Within transition-state theory on HSE06-D3(BJ)//r2SCAN+rVV10, the reaction O-Zr(C5H5)(OH)2* + H2O → O-Zr(OH)3* + CpH (co-reactant's ligand exchange; following O-H* + ZrCp(NMe2)3 → O-Zr(C5H5)(NMe2)2* + HNMe2 and then O-Zr(C5H5)(NMe2)2* + H2O → O-Zr(C5H5)(NMe2)(OH)* + HNMe2 and then O-Zr(C5H5)(NMe2)(OH)* + H2O → O-Zr(C5H5)(OH)2* + HNMe2; the grafted Zr is bonded to one O of the surface) on (101) face of α-cristobalite (SiO2) bearing 4.9 single silanols (≡Si–OH) per square nanometre (1.63 nm² cell) (remark: r2SCAN+rVV10 missed its lab check on barriers; a higher saddle may lie on the way; a lower path may exist) is found to have a log_10 r for barrier crossing from the gas phase (r in s⁻¹ per unoccupied site, p = 1 Torr, T = 100 °C) of -3.6, a log_10 r for barrier crossing from the gas phase (r in s⁻¹ per unoccupied site, p = 1 Torr, T = 200 °C) of -2.4, a log_10 r for barrier crossing from the gas phase (r in s⁻¹ per unoccupied site, p = 1 Torr, T = 300 °C) of -1.6, a log_10 r for barrier crossing from the gas phase (r in s⁻¹ per unoccupied site, p = 1 Torr, T = 400 °C) of -1.0, a common logarithm of the rate coefficient in s⁻¹ for reaction from the adsorbed state at T = 100 °C of -1.0 and a common logarithm of the rate coefficient in s⁻¹ for reaction from the adsorbed state at T = 200 °C of 2.0.